First-principles data

With DFT-PBEsol, we obtain for the band of the O-H stretch of OH bonded to Si (2 modes per cell) at the reacting site before the step Hf-O-H* + HfCl4 → Hf-O-HfCl3* + HCl (earlier: HfCl4 binds at O-H and loses Cl as HCl, then H2O replaces the grafted group's Cl with OH, releasing HCl (three times)) on OH-terminated α-cristobalite SiO$_2$(101) with 4.9 single Si-OH groups per nm² (1.6 nm² cell) (remark: not checked against measurements; rough, from few k-points) an infrared intensity (per cell, summed over both in-plane directions) of 550 km/mol.
Calculations on the K–Xe pair (neutral atoms, isolated) (lowest electronic state found, classical scattering by the repulsive part of the potential, K striking Xe at rest, by laboratory energy) with scalar-relativistic r2SCAN (remark: not checked against measurements) yield a nuclear stopping cross section (at 130 eV) of 245 eV Å², a nuclear stopping cross section (at 389 eV) of 418 eV Å², a nuclear stopping cross section (at 1298 eV) of 674 eV Å² and a nuclear stopping cross section (at 3893 eV) of 987 eV Å².